Computed values

Formula	System	Theory	Remark	Calculated average energy of the spin-majority Pb s gap state, referenced to the valence-band maximum [eV]	Calculated E_min − E_VBM of the majority-spin Pb s in-gap band [eV]	Calculated upper band edge of the in-gap Pb s level (majority spin) above the VB edge [eV]	Occupancy of the majority-spin in-gap Pb s level [%]	Pb projection of the majority-spin Pb s-like in-gap band [%]
Pb-doped InGaZnO4 (R3m, 6.25% of In sites, 7.7×10²⁰ cm⁻³)	crystal with separate Ga and Zn layers, neutral dopants in a periodic supercell, undoped r2SCAN lattice parameters, without SOC	DFT-r2SCAN	not checked against measurements; its carriers are neither clearly free nor bound	1.45	1.39	1.50	96	33